crystal	symmetry	case	method	remark	result
gas-phase dissociative ionization e⁻ + iPrNH2 → (CH3)2CNH2 + H⁺ + 2 e⁻	-	parent molecule: isopropylamine	CCSD(T)//ωB97X-D3(BJ)	-	thermochemical onset at 0 K 17.47 eV
CNH adsorbed on Hf/N-terminated HfN(100)	-	-	rev-vdW-DF2	the program warned about an electronic state	Bader charge on the adsorbate (net) -0.94 e; ΔΦ upon adsorption (1 adsorbate per 1.03 nm²) 0.03 eV; ω_max of the adsorbate (harmonic) 3255 cm⁻¹
gas-phase reaction Ca(dmap)2 + H2O → Ca(OH)(dmap) + Hdmap	-	dmap: 1-dimethylamino-2-propoxo	PBE0-D3(BJ)	-	imaginary frequency of the transition state (absolute value) 480 cm⁻¹; O-H distance of the breaking bond at the TS 1.162 Å; Ca-O distance of the breaking bond at the TS 2.340 Å; O···H separation in the TS structure for the nascent bond 1.265 Å; Ca···O separation in the TS structure for the nascent bond 2.284 Å
metal-ferroelectric-metal stack of (001)-oriented Pca2_1 Hf₀.₅Zr₀.₅O₂ and Si-terminated MoSi₂(001) at zero bias	-	8 cation planes thick, ordered alloy, tetragonal MoSi2 strained to fit the film, abrupt single-domain model, polarization counted from cubic fluorite, polarized from bottom to top, with one O moved from the film's outermost layer into the electrode at the top interface, one per 53 Å², neutral cell, planes counted from the interface that the polarization points away from	r2SCAN+rVV10	not checked against measurements	energy shift of the bands in cation layer 7 upon defect formation (EF set to zero) -0.65 eV; energy shift of the bands in cation layer 8 upon defect formation (EF set to zero) -0.35 eV
bare C54-TiSi2(001)	-	Ti atom (in Cl3Ti; bonded to 3 Cl, and to 2 Si and 2 Ti of the surface) of reacted TiCl4 (split into Cl3Ti (on Si and Ti) and Cl (on Ti)), coverage 0.64 per nm²	RPBE ΔSCF on r2SCAN+rVV10 geometries	not checked against measurements; the thin slab distorts; the surface is metastable, as it has a lower form; other products may be lower; less sure for a transition metal in a compound	titanium 2p3/2 core-electron binding energy shift (ΔCEBE) from Ti bonded to 4 Cl in gaseous TiCl₄, after addition of the work function of the surface without adsorbate -6.54 eV
B1 MgO	-	V_O–V_O pair, lowest formation energy configuration for each q	r2SCAN	the pair may not be bound; a doubtful electronic state; not checked against measurements	lowest eigenvalue of the elastic dipole tensor in charge state +2, with the Fermi level at the VBM (positive for lattice expansion) 6.9 eV; middle eigenvalue of the elastic dipole tensor, charge state +2, EF at the valence band maximum (positive for lattice expansion) 7.4 eV; elastic dipole tensor, max. principal value (q = +2, EF at VBM, > 0 for expansion) 7.9 eV
gas-phase abstraction Ru(PhEt)(chd) + OH → Ru(cyclo[CH2CHCHCHCHCH])(PhEt) + H2O	-	PhEt: ethylbenzene, chd: 1,3-cyclohexadiene	ωB97X-D3(BJ)	-	first product's Hirshfeld charge on ruthenium 0.29 e; O-H distance (new bond, second product) 0.96 Å; Mayer bond index for the O-H bond formed in the second product 1.00; Hirshfeld charge on O in the second product -0.33 e
parallel bilayer of HfS2 on ZrS2 with its upper layer shifted 5/6 of the cell's long diagonal from AbC CaB stacking	-	sites lettered from the bottom, anions in capitals, strained to a common lattice, AbC AbC is at 1/3	r2SCAN+rVV10	not checked against measurements	relative energy with respect to AbC AbC stacking 50.26 meV per unit cell; spacing of the atomic planes bounding the van der Waals gap 3.368 Å; potential step (top vacuum minus bottom vacuum) 23.2 mV
Sc-substituted wurtzite GaN (16.7% cation-site substitution)	-	(0001) film, biaxial strain ε = +2%, one quasi-random cation arrangement in a Ga₄₀Sc₈N₄₈ cell	r2SCAN+rVV10	the same calculation in HSE06 missed its lab check	theoretical VBM–CBM gap (counting any defect levels) 2.40 eV
conversion of AlF* + H* to Al* + HF* over the tungsten (110) surface	-	-	RPBE//rev-vdW-DF2	this method puts whole depositions too far uphill	reaction energy E_rxn, non-interacting separate adsorbates 2.50 eV
gas-phase dissociation RhCp(PH3) → RhCp + PH3	-	-	PBE0-D3(BJ)//ωB97X-D3(BJ)	not checked against measurements; a ground state's spin is unsure	dissociation energy at 0 K 1.61 eV
tetragonal (P42/nmc) HfO2 with Lu on 12.5% of the cation sites and compensating vacancies on 3.12% of the O sites	-	stress-free, one quasi-random Hf28Lu4O62 cell	r2SCAN+rVV10	not checked against measurements; the tetragonal cell is distorted, and is tetragonal only on average	ε∞ (mean) 4.67
P42/nmc tetragonal Hf₀.₅Zr₀.₅O₂, Al on 6.25% of cation sites, compensating O vacancies on 1.56% of O sites	-	in-plane lattice fixed to the polar phase's (001) plane at -1% biaxial strain, most stable orientation of this phase, one Hf₁₅Zr₁₅Al₂O₆₃ special quasirandom structure	r2SCAN+rVV10	this method missed its lab check; functionals disagree widely	one third of the trace of the static dielectric tensor at fixed strain 56.8; static ε^S33 in the film frame, with the fourfold axis in the film plane 76.2; lowest eigenvalue of the clamped static dielectric tensor 18.3; intermediate principal static κ at fixed strain 57.6; largest principal static relative permittivity ε^S 94.5
a shorted capacitor of polar (Pca21) Hf0.5Zr0.5O2 (001) between C-ended TiC(111) electrodes	-	8 cation planes thick, ordered alloy, rock-salt TiC strained to fit the film, single domain, polarization counted from cubic fluorite	RPBE on r2SCAN+rVV10 geometries	the same calculation in r2SCAN+rVV10 missed its lab check; an electrode reconstructed; an interface reacted; includes any change in the interface's bonding	n-type Schottky barrier for P away from the electrode relative to P toward it -0.22 eV
interstitial N₂ molecule in a-InZnO with In:Zn = 5:1	-	site-averaged next to voids, Fermi level at Ec, reference state: gaseous N₂	r2SCAN	a learned potential made the glass; not checked against measurements; without dispersion	defect formation energy, q = 0 0.97 eV
Ni₅Al₃	No. 65	after r2SCAN structural relaxation, unit cell with c < a < b	LAK + Boltzmann transport with a constant mean free path	not checked against measurements	orbital MR (B ⊥ I, Bλ = 100 T nm, three-axis average) 1.2 %; orbital MR (B ⊥ I, Bλ = 1000 T nm, three-axis average) 29 %; longitudinal Lorentz-force magnetoresistance Δρ/ρ0 (three-axis mean, B × mean free path = 100 T nm) 0.62 %; longitudinal Lorentz-force magnetoresistance Δρ/ρ0 (three-axis mean, B × mean free path = 1000 T nm) 16 %
α-cristobalite SiO₂(101) surface with 4.9 F atoms per nm²	-	N atom (bonded to 2 C, and to Si of the surface) of intact adsorbed pyridine, at a coverage of 0.61/nm²	HSE06 ΔSCF on r2SCAN+rVV10 geometries	its lab check passed, but had no case like this	N 1s core ionization energy (relative to the vacuum level of the surface with no adsorbate, calibrated using one experimental peak) 406.39 eV
Gd-for-Hf substitution at the (010)-plane 180° ferroelectric domain wall in o-phase (Pca2_1) Hf₀.₅Zr₀.₅O₂	-	wall preserving the tetragonal pattern and polar-layer registry, alternating cation layers stacked along c, defect of charge -1 at (0, 0, 0) in the nonpolar parent cell, one per 53 Å² of wall	HSE06 on r2SCAN+rVV10 geometries	not checked against measurements; the wall is held partway through a step, so it depends on the defects' spacing; uncorrected for its images' field, which can attract the wall	defect binding energy at the domain wall, where positive values favor binding 0.124 eV
Si₀.₅Ge₀.₅(100)-(2×1) with one H per dimer atom	-	etch step (*Ge)(*GeH)(*Si)SiH + HCl(g) → (*Ge)(*GeH)(*Si)SiCl + H2(g) (HCl replacing H), bonded neighbors of one Si in the initial state: H (1.49 Å), Si (2.36 Å), Ge (2.40 Å), Ge (2.45 Å), lateral cell area 1.22 nm²	transition-state theory on rev-vdW-DF2//r2SCAN+rVV10	r2SCAN+rVV10 missed its lab check on barriers; one random arrangement of the alloy	common logarithm of the reaction frequency per free site in s⁻¹ at 25 °C, gas supplied at 1 Torr -13.2; common logarithm of the reaction frequency per free site in s⁻¹ at 250 °C, gas supplied at 1 Torr -6.1; common logarithm of the reaction frequency per free site in s⁻¹ at 600 °C, gas supplied at 1 Torr -2.2; log10 k (k in s⁻¹) at 25 °C, starting from the adsorbed state -6.3
P42/nmc tetragonal HfO₂, Ca on 3.12% of cation sites, compensating O vacancies on 1.56% of O sites	-	in-plane lattice fixed to the polar phase's (111) plane at -1% biaxial strain, most stable orientation of this phase, one Hf₃₁CaO₆₃ special quasirandom structure	r2SCAN+rVV10	the tetragonal cell is distorted, and is tetragonal only on average	V/N_cation 33.06 Å3; in-plane film stress, averaged over the two in-plane directions (tensile > 0) -1.3 GPa
diamond cubic Si	Fd-3m	Te on Si's site next to interstitial C, charge +2, C1 symmetry, local vibrational mode: the 3rd highest of 5, mostly of atoms other than the defect's C	RPBE at r2SCAN's lattice	-	harmonic vibrational frequency (64-site supercell, single k-point) 551 cm⁻¹
clean AlN(11-20)	-	neutral In atom on Al's site, 1.07 nm² cell	rev-vdW-DF2//r2SCAN+rVV10	r2SCAN+rVV10 missed its lab check	segregation energy from the fifth atomic layer to the top atomic layer (negative if favourable) -0.82 eV; segregation energy from the fifth atomic layer to the second atomic layer (negative if favourable) -0.06 eV; segregation energy from the fifth atomic layer to the third atomic layer (negative if favourable) -0.10 eV; segregation energy from the fifth atomic layer to the fourth atomic layer (negative if favourable) 0.02 eV
bare WC(0001), ending in W	-	reaction SiMe3(NMe2) → C5H14NSi* + H* (by C-H scission; SiMe3(NMe2) = (dimethylamino)trimethylsilane), A = 0.88 nm² per cell	r2SCAN+rVV10	not checked against measurements	reaction energy from the separated reactants to the adsorbed products, with the surface annealed -3.10 eV
clean ruthenium (0001) surface	-	reaction [C5HF6O2]* + HfCl4 → Cl* + [C5HF6O2]HfCl3* at a full inhibitor layer of hexafluoroacetylacetone (enol) (bound by Hhfac → C5HO2F6* + ½ H2; 2.5 per nm²), 1.57 nm² supercell, gas pressure 10 Pa	transition-state theory on rev-vdW-DF2//r2SCAN+rVV10	not checked against measurements; from a constrained structure, not a true saddle; the top may be a constrained point on the way into the layer; with estimated vibrations	log10(k/s⁻¹) from the adsorbed state at 250 °C 3.2
gaseous Co(CO)2(NO)(NMe3)	-	-	PBE0-D3(BJ)	-	r(Co-C) between the central atom and the ligand 1.794 Å; shortest Co-N bond length (center to ligand) 1.686 Å; maximum Co-N distance between the central atom and its ligands 2.117 Å; IAO partial charge of the central Co atom 0.74 e; atoms-in-molecules (AIM) charge of the central Co atom 0.79 e
B-substituted wurtzite Ga₀.₇₅Sc₀.₂₅N (16.7% cation-site substitution)	-	fully relaxed, single Ga₂₈Sc₁₂B₈N₄₈ SQS, single domain	r2SCAN	not checked against measurements	elastic modulus C11 303 GPa; elastic modulus C12 143 GPa; elastic modulus C13 124 GPa; elastic modulus C33 271 GPa; elastic modulus C44 84 GPa
beta1-PdZn	-	cell and coordinates from the r²SCAN meta-GGA	r2SCAN+SOC + Boltzmann transport with a constant relaxation time	the same calculation in r2SCAN missed its lab check on Hall coefficients for a constant mean free path; the mean Hall coefficient's sign depends on the scattering that is assumed; so anisotropic that a polycrystal's value can lie far from the mean	ordinary RH (B ∥ a, B → 0, 295 K) -0.186 ×10⁻¹⁰ m³/C; normal Hall coefficient at 295 K in a weak magnetic field parallel to c (negative for n-type conduction) 1.22 ×10⁻¹⁰ m³/C; orientationally averaged weak-field ordinary Hall coefficient at 295 K 0.282 ×10⁻¹⁰ m³/C
rutile SnO₂	-	diffusion of the N_O-V_O complex, path: the lowest for long-range travel along one line, charge +1	PBEsol	a rival form or path lies close; not checked against measurements	ΔP_min, lowest principal value of the transition-state elastic dipole tensor less the orientational average of the ground-state one (P > 0 for expansion) -9.4 eV; intermediate principal component of the activation elastic dipole, saddle point minus orientation-averaged ground state (positive if it expands the crystal) 1.8 eV; maximum eigenvalue of the elastic dipole difference P_saddle − ⟨Pgs⟩, with ⟨ ⟩ the average over orientations (positive = expansive) 4.7 eV
gas-phase reaction Ca(Me-amd)2 + H2O → Ca(OH)(Me-amd) + HMe-amd	-	Me-amd: N,N'-dimethylacetamidinato	r2SCAN-D4//PBE0-D3(BJ)	not checked against measurements; the saddle lies below the separated products; the reactants first form a complex; the barrier from the reactants' complex may be much higher	single-step enthalpy of the transition state relative to separated reactants at 298 K -75.7 kJ/mol
Ca-substituted ZnO in the layered hexagonal phase, kept flat, with Ca at 8.33% cation-site occupancy	-	stress-free, Zn₄₄Ca₄O₄₈ SQS supercell, one configuration	LDA	not checked against measurements	lattice parameter a 3.414 Å; c-axis lattice parameter 4.437 Å
isolated system of one neutral gallium atom and one neutral molybdenum atom	-	pair energy minus the sum of the isolated-atom energies, lowest state found	scalar-relativistic PBE0	not checked against measurements	interaction energy at a separation of 1.3 Å 39.31 eV; interaction energy at a separation of 1.4 Å 25.38 eV; interaction energy at a separation of 1.5 Å 16.24 eV; interaction energy at a separation of 1.6 Å 10.26 eV; interaction energy at a separation of 1.8 Å 3.818 eV; interaction energy at a separation of 2 Å 0.926 eV
V_O defect in amorphous In-Ga-Zn oxide, In/Ga/Zn = 4/2/3	-	168-atom model no. 1	HSE06 (relaxed in HSE06) + transition-state theory with r2SCAN prefactors	a learned potential made the glass; not checked against measurements	Arrhenius Ea of defect diffusivity D, charge +2, 100–400 °C 1.55 eV; lg(D0 / cm² s⁻¹), charge state +2, Arrhenius fit over 100–400 °C -0.5